Calculated properties

Crystal & Symmetry & System & Functional & Calculated energy band gap [eV] \\
\hline
Fe2Al & I4/mmm & (100) surface, 4.3 Å film & PBEsol+DMFT & 0.00 \\
Ti₃MoC₄ (100) & I4/mmm & 10.7 Å film & hybrid DFT (HSE06) & 0.00 \\
Y₂Al₃Si₂ (001) & C2/m & 6.4 Å film & DFT (PBEsol) & 0.00 \\
CaMgAuIn (110) & C2/m & 8.2 Å film & DFT (LDA) & 0.00 \\
Ca₃Mg₂Zn₂ & - & (100)-oriented slab, about 11 Å thick (on the ordered crystal's own axes) & hybrid DFT (HSE06) & 0.00 \\
ordered InP₀.₅As₀.₅ (100) & Pmn2₁ & 10.6 Å film & DFT (r2SCAN) & 1.20 \\
Pd₂TeSe₂S & P2₁ & - & DFT (r2SCAN) & 0.00 \\
Y2SiS & I41/amd & (101) surface, 10.1 Å film & hybrid DFT (HSE06) & 0.00 \\
Ir5Pt & P4/mmm & (101) surface, 10.6 Å film & MS-PBEl & 0.00 \\
RhPdNiAl (110) & F-43m & 8.4 Å film & HSE12s & 0.00 \\
V₅GaAl₂ (100) & I4/mmm & 5.5 Å film & BEEF-vdW & 0.00 \\
Cd₃Zn₂Se₂Te₃ (100) & Imm2 & 8.7 Å film & hybrid DFT (HSE06) & 2.11 \\
HgP₂ (100) & Pna2₁ & 19.6 Å film & HISS & 2.14 \\
Mg₆Y₆PdPtAg₂Al₂ & P-6 & - & hybrid DFT (HSE06) & 0.00 \\
CdAt₂ & R-3m & - & DFT (PBEsol) & 1.27 \\
Mg₂Ag₂In & - & (100)-oriented slab, about 8 Å thick (on the ordered crystal's own axes), with Hg for the outermost Ag & SCAN+rVV10 & 0.00 \\